DFT results

SOGGA gives silicon at the gallium position in In5GaSe3S3 [P3m1, #156] (1/4 substitution) (remark: doubtful: the moment doesn't fit the electron count, so bands are partly filled on this k-mesh) a net spin moment of the cell of 0.743 μB and a largest spin moment on one atom of 0.055 μB.
optB86b-vdW predicts that Bi substituting for S in BeCd3S4 [P-43m] (1 in 16) has a net spin moment of the cell of 0.998 μB and a largest spin moment on one atom of 0.261 μB.
r2SCAN+D4 gives In substituting for Cd (site 1 of 3) in Cd3ZnTe4 [Pm] (1 in 12) (remark: doubtful: the moment doesn't fit the electron count, so bands are partly filled on this k-mesh) a net spin moment of the cell of 0.750 μB and a largest spin moment on one atom of 0.178 μB.
r2SCAN gives Cd substituting for In (next to 3 P and 1 Sb) in In2Al4P3Sb3 [P3m1] (1 in 8) (remark: doubtful: the moment doesn't fit the electron count, so bands are partly filled on this k-mesh) a net spin moment of the cell of 0.556 μB and a largest spin moment on one atom of 0.074 μB.
rMS-RPBEl gives indium at the silicon position in Li4Ca2MgSi2N6 [C2/m, #12] (1/4 substitution) a net spin moment of the cell of 1 μB and a largest spin moment on one atom of 0.187 μB.
r2SCAN predicts that Bi substituting for Sr in SrCa3O4 [Pm-3m] (1 in 4) (remark: doubtful: the moment doesn't fit the electron count, so bands are partly filled on this k-mesh) has a net spin moment of the cell of 0.751 μB and a largest spin moment on one atom of 0.023 μB.
r2SCAN predicts that Re substituting for Ru in NaLa2RuO6 [P21/c] (1 in 4) (remark: not the ground state) has a net spin moment of the cell of 7 μB and a largest spin moment on one atom of 1.726 μB.
r2SCAN+rVV10 gives palladium at the nickel position in Mg3NiO4 [Pm-3m, #221] (1/8 substitution) a net spin moment of the cell of 0.000 μB and a largest spin moment on one atom of 1.571 μB.